DFT results

formula	symmetry	theory	Debye temperature from elastic constants [K]
YMn2Si	R3m	PBEsol	445.0
VMoSi4	No. 67	PET-OMat-S (machine-learned potential)	705.1
Hf2Nb3C2N3	No. 12	PBEsol	598.9
Ti2CAs	No. 166	PBEsol	396.3
SrZnOTe	No. 186	PBEsol	256.6
ZnGa4As4S	R3m	PBEsol	336.2
MgZnTi2O6	R3	PBEsol	623.4
Zr3Te2Se	R32	r2SCAN	342.6
In3Au2Sb2P3	Cm	MACE-MPA-0 (machine-learned potential)	180.8
Co2SnGe	No. 14	r2SCAN	368.9
SrRh5P2	Immm	PBEsol	378.0
Na2LiNb3Rh3In3	Imm2	r2SCAN	351.8